Computed values

When CaBe2N2 [I4/mcm] is calculated with r2SCAN with the gap of HSE06, with independent particles, the maximum principal index of refraction at λ = 1310 nm is 2.17.